Within r²SCAN+rVV10, I41/amd YSi2(001) on P-4m2 InGaSb2(001) [zincblende (100)] is found to have a minimum atom–atom distance between film and substrate of 2.45 Å and a potential step due to the interface dipole of 0.22 eV.
Si₂CN₄(100) with a Ni(110) overlayer was studied in r²SCAN+rVV10, where its minimum atom–atom distance between film and substrate equals 1.87 Å and its potential step due to the interface dipole equals -1.08 eV.
SiSe₂(100) with a Bi₃Se₄(0001) overlayer was studied in r²SCAN+rVV10, where its minimum atom–atom distance between film and substrate equals 3.60 Å and its potential step due to the interface dipole equals 0.10 eV.
Within r²SCAN+rVV10, NiO(100) with a hexagonal NbN(101̄2) overlayer is found to have a minimum atom–atom distance between film and substrate of 2.03 Å and a potential step due to the interface dipole of 0.02 eV.